orthorhombic Ta-Pd compound TaPd2 [Immm], point defect Na_Ta, 1 of 9 replaced | BEEF-vdW | substitution energy: 1.90 eV
rhombohedral Y3Sc2In2N7 (yttrium scandium indium nitride) [R3m], point defect La_Y (site 1 of 3), 1 of 9 replaced | r²SCAN+D3(BJ)-ATM | substitution energy: 1.56 eV
orthorhombic Ag2SnTe3 (silver tin telluride) [Fdd2], point defect I_Te (site 1 of 3), 1 of 12 replaced | DFT (PBEsol) | substitution energy: 0.06 eV
Ga3Al2P5 [C2], Si substituting for P (site 3 of 3), 1 in 15 | r²SCAN+SOC | substitution energy: 2.43 eV
monoclinic MgZn3S4 (magnesium zinc sulfide) [Cm], point defect Hg_Zn (site 1 of 3), 1 of 12 replaced | vdW-DF3-opt2 | substitution energy: 1.52 eV
orthorhombic Ga3AlP4 (gallium aluminum phosphide) [C2221], point defect Si_Ga (site 1 of 2), 1 of 12 replaced | DFT (r2SCAN) | substitution energy: 1.74 eV
Zr2TiNi4Sb4 [I-42m], Bi substituting for Sb (site 1 of 2), 1 in 12 | DFT (PBEsol) | substitution energy: 0.74 eV
rhombohedral Cd5Hg3S4Se4 [R3m], point defect Cl_Se (site 2 of 4), 1 of 12 replaced | DFT (LDA) (remark: doubtful: it includes the strain energy of another functional's geometry) | substitution energy: -0.29 eV